Ba<sub>2</sub>K<sub>2</sub>O<sub>3</sub> (space group R-3m) / r2SCAN / formation enthalpy -2.04 eV atom⁻¹
Bi<sub>3</sub>LuO<sub>6</sub> (space group R-3) / r2SCAN / magnetization M 0.00 μB per atom
Zn<sub>2</sub>SrAs<sub>2</sub> (space group P-3m1) / HSE06 with spin-orbit coupling where it matters, averaged at 300 K, over all directions / ⟨m<sub>h</sub>*⟩ (HSE06) 0.32 m_0
AlCd<sub>2</sub>AgO<sub>4</sub> (space group Pmn2<sub>1</sub>) / B3LYP / magnetization M 0.00 μB per atom
NiMgSi<sub>2</sub> (space group P2<sub>1</sub>/m) / r2SCAN / magnetization M 0.00 μB per atom
CoLaO<sub>3</sub> (space group R-3c) / r2SCAN+U / magnetization M 0.00 μB per atom [expt.: CoLaO3 (phase not stated): saturation moment per atom = 0.12 μB (10 K, tensile-strained epitaxial film on LSAT(110), magnetization curve)]
In<sub>4</sub>Pt<sub>4</sub>Ba<sub>3</sub> (space group Immm) / r2SCAN / formation enthalpy -0.83 eV atom⁻¹
AlInAg<sub>2</sub>Te<sub>4</sub> (space group I-4) / Boltzmann equation in r2SCAN+rVV10 / proportion of κ<sub>L</sub> due to wave-like phonon tunnelling at 300 K (Boltzmann equation, r2SCAN) 5.28 % / max/min LTC anisotropy at 300 K (DFT-r2SCAN + BTE) 1.08 / r2SCAN BTE phonon thermal conductivity κ<sub>ph</sub> in the direction of poorest heat conduction at 300 K 1.38 W/m-K / r2SCAN BTE mode-averaged phonon linewidth normalized by frequency at 300 K 3.78 % / average κ<sub>L</sub> at 300 K (BTE, r2SCAN) 1.45 W/m-K
BiScTe3 (space group P2/m) / r2SCAN+rVV10 / formation enthalpy -0.81 eV atom⁻¹
stannite ZnCu<sub>2</sub>GeSe<sub>4</sub> / r2SCAN / magnetization M 0.00 μB per atom
quadruple perovskite Ru<sub>4</sub>Cu<sub>3</sub>LaO<sub>12</sub> / Meep, on r2SCAN / extinction ratio of the wire grid at 193 nm 31.5 dB / transmission of the wire grid at 193 nm 30 %
Cu4TiTe4 (space group P-43m), (210) surface / r2SCAN / surface formation energy 0.46 J/m^2
LiInMo2O8 (space group C2/c) / r2SCAN / phonon thermal conductivity κ<sub>ph</sub> in the direction where it is highest, from the Boltzmann equation with r2SCAN at 300 K 4.50 W/m-K
InMg<sub>2</sub>N (space group P6<sub>3</sub>/mmc) / r2SCAN / electrical resistivity of a square nanowire 8 nm wide at 300 K (r2SCAN) 42.3 micro-ohm cm
(331) In<sub>8</sub>Sb<sub>7</sub>As surface (space group F-43m) / r2SCAN / surface formation energy 0.56 J/m^2
Ag2CdGeTe2S2 (space group C2) / r2SCAN / modulus of rigidity 15 GPa / Young's modulus (Y) 41 GPa